Calculations on gaseous CaBr (name: calcium monobromide) with ωB97X-D3(BJ) yield a distance between Ca and Br of 2.569 Å.